formula & space group & system & functional & remark & result \\
\hline
YF3 (010) & - & reaction Y(NMe2)2* + F* + Ga(NMe2)3(g) → Y(NMe2)3* + GaF(NMe2)2(g) at a top Y atom (originally bonded to 8 F), simulation cell with a 1.66 nm² cross-section parallel to the surface & RPBE//r2SCAN+rVV10 & not checked against measurements; a state may be metastable & reaction energy of the ligand's uptake 2.92 eV \\
alpha-quartz SiO2 & P3_221 & Ag(Si), charge -2, spin 1/2, about C2 symmetry, nucleus: O with 1 Si at 1.56 Å and 1 Ag at 1.99 Å, 1.99 Å from the atom with the most spin, mean of 2 alike & hybrid DFT (HSE06) & - & principal ¹⁷O hyperfine value (smallest in size) -20.3 MHz; principal ¹⁷O hyperfine value (middle in size) -20.7 MHz; principal ¹⁷O hyperfine value (largest in size) -74.6 MHz; core-polarization part of the isotropic ¹⁷O hyperfine coupling 14.2 MHz \\
Ni2ZnGe & Fm-3m & r2SCAN structure & LAK + Boltzmann transport with a constant mean free path & the same calculation in r2SCAN missed its lab check & apparent carrier density from the size of the mean Hall coefficient at 295 K 11.9 ×10²² cm⁻³; Hall mobility at 295 K per nm of mean free path 0.728 cm²/(V s) \\
beta-Si3N4 & P6_3/m & As(N), charge -3, spin 1/2, on the N site with 3 Si at a mean 1.74 Å, about C1 symmetry, nucleus: Si with 3 N at 1.80 to 1.98 Å and 1 As at 2.28 Å, 2.28 Å from the atom with the most spin & hybrid DFT (HSE06) & this charge is never the stable one; the isotropic part lacks core polarization & isotropic ²⁹Si hyperfine coupling a -157 MHz; axial ²⁹Si hyperfine coupling b (A∥ = a + 2b) -13.3 MHz \\